First-principles data

Calculations on CaCuH4K in P21/m, monoclinic with r2SCAN yield an E_form of -0.4 eV/atom.
Calculations on CaSb2Sr3 in Immm, orthorhombic with r2SCAN+rVV10 yield a Drude plasma energy ħΩ_p of 0.57 eV, a v_F,rms of 1.38 ×10⁵ m/s, a figure of merit ρ_0λ of 241 ×10⁻¹⁶ Ω m², a min. plasma freq. of 0.25 eV, a plasma frequency along the direction where it is highest of 0.70 eV and a ρλ product along the best axis of 166 ×10⁻¹⁶ Ω m².